HfTa3C2As2 in P3m1
functional: DFT-PBE
average volume per atom: 14.9 A^3/atom